DFT results

Q: What does r²SCAN+rVV10 give for the etch step (*Si)(*SiH)2SiCl + Cl2(g) → (*SiH)2SiCl2 + *SiCl (Cl2 breaking the Si-Si back bond) on Si(110) with a monolayer of H (one on each outermost Si atom) (1.25 nm² cell)?
A: The zero-point energy difference, product minus isolated reactants is 0.05 eV.